Simulation summary

| crystal | space group | case | functional | average surface stress (f$_{xx}$ + f$_{yy}$)/2 (positive in tension) [N/m] |
|---|---|---|---|---|
| tetragonal Ta$_4$FeP | P4/mcc | (110) surface plane, half a layer of Ta termination above Ta, FeP, Ta, 2 Ta and Ta | DFT-r2SCAN | 1.1 |
| tetragonal Au$_2$AgAl | P4/mmm | (100) surface plane, half a layer of Au termination above AgAl | DFT-r2SCAN | 1.7 |
| Sr4Mn3O10 | Cmce | (010) surface, ending in O over Sr and Mn | r2SCAN+U | 1.1 |
| Ni8GeSi7 | P-1 | (01-1) surface, ending in Si over Ni, Si and Ni | DFT-r2SCAN | 1.2 |
| orthorhombic YPdSi$_2$ | Pnma | (100) surface plane, half a layer of Pd termination above Y | DFT-r2SCAN | -0.6 |
| monoclinic SrCrO$_4$ | P2$_1$/c | (010) surface plane, half a layer of O termination above O, SrCrO, O, O, SrCrO, O, 2 O and O | DFT-r2SCAN | 0.9 |
| orthorhombic Na$_2$Mg$_2$NiH$_6$ | Pnma | (100) surface plane, 2 H termination above Na | DFT-r2SCAN | 0.3 |
| orthorhombic Cd$_2$ZnTe$_2$Se | Cmc2$_1$ | (100) surface plane, CdTe termination above ZnSe | r2SCAN+rVV10 | 0.6 |